Simulation summary

| formula | functional | remark | result |
|---|---|---|---|
| amorphous 65.3Ta2O5–21.5SiO2–13.2HfO2 (mol%) | r²SCAN+rVV10 | a learned potential made the glass | density 6.742 g/cm³; Young's modulus 85.4 GPa; mean coordination of the cations 5.36; mean bond length 1.923 Å; formation energy -3.05 eV/atom |
| amorphous Sb32Te50Se18 | r²SCAN+rVV10 | a learned potential made the glass | density 5.707 g/cm³; Young's modulus 22.3 GPa; mean coordination 2.60; mean bond length 2.833 Å; formation energy -0.0396 eV/atom |
| a-Ge30Te59Se11 | r²SCAN+rVV10 | a learned potential made the glass | density 5.207 g/cm³; Young's modulus 20.7 GPa; mean coordination 2.66; mean bond length 2.629 Å; formation energy 0.0188 eV/atom |
| amorphous 82.4ZrO2–17.6La2O3 (mol%) | r²SCAN+rVV10 | a learned potential made the glass | density 5.738 g/cm³; Young's modulus 117 GPa; mean coordination of the cations 6.61; mean bond length 2.246 Å; formation energy -3.71 eV/atom |
| a-As22Se61Te17 | r²SCAN+rVV10 | a learned potential made the glass | density 4.675 g/cm³; Young's modulus 15.0 GPa; mean coordination 2.26; mean bond length 2.477 Å; formation energy 0.0311 eV/atom |
| a-Si20Ge18Te34.1Se27.9 | a learned potential | - | density 4.182 g/cm³; number density 29.90 atoms/nm³; mean coordination 2.769 |
| amorphous 77ZnO–14.9Ga2O3–8SnO2 (mol%) | r²SCAN+rVV10 | a learned potential made the glass | density 5.537 g/cm³; Young's modulus 95.4 GPa; mean coordination of the cations 4.35; mean bond length 1.966 Å; formation energy -1.70 eV/atom |
| a-Sb18As16Ga7Se59 | r²SCAN+rVV10 | a learned potential made the glass | density 4.846 g/cm³; Young's modulus 18.8 GPa; mean coordination 2.60; mean bond length 2.518 Å; formation energy -0.205 eV/atom |
| amorphous Co71W15B14 | r2SCAN meta-GGA | a learned potential made the glass | density 10.88 g/cm³; mean coordination 12.3; mean bond length 2.486 Å; formation energy 0.123 eV/atom |
| amorphous Zr54Ni25Ti21 | r2SCAN meta-GGA | a learned potential made the glass | density 6.594 g/cm³; mean coordination 12.3; mean bond length 2.980 Å; formation energy -0.103 eV/atom |
| a-As20Ge17Te63 | r²SCAN+rVV10 | a learned potential made the glass | density 5.327 g/cm³; Young's modulus 20.1 GPa; mean coordination 2.63; mean bond length 2.654 Å; formation energy 0.0818 eV/atom |
| amorphous Zr75W25 oxide | r²SCAN+rVV10 | a learned potential made the glass | density 5.844 g/cm³; Young's modulus 104 GPa; mean coordination of the cations 6.21; mean bond length 2.077 Å; formation energy -3.22 eV/atom |
| amorphous 22.7Ga2O3–40.5SnO2–36.8ZnO (mol%) | r²SCAN+rVV10 | a learned potential made the glass | density 5.964 g/cm³; Young's modulus 120 GPa; mean coordination of the cations 4.98; mean bond length 1.988 Å; formation energy -1.81 eV/atom |
| a-Ge10Te90 | r²SCAN+rVV10 | a learned potential made the glass | density 5.575 g/cm³; Young's modulus 18.3 GPa; mean coordination 2.43; formation energy 0.107 eV/atom |
| Fe59B32Cr9 metallic glass | r2SCAN meta-GGA | a learned potential made the glass | density 7.010 g/cm³; mean coordination 11.9; mean bond length 2.407 Å; formation energy 0.000622 eV/atom |
| amorphous 58SiO2–33ZnO–9SrO (mol%) | r²SCAN+rVV10 | a learned potential made the glass | density 3.317 g/cm³; Young's modulus 59.3 GPa; mean coordination of the cations 4.22; mean bond length 1.868 Å; formation energy -2.64 eV/atom |